1. AgCo (space group P-6m2, hexagonal), -2% uniaxial deformation along [11-20]: MACE-MPA-0 (machine-learned potential) atomic volume 14.6 A^3/atom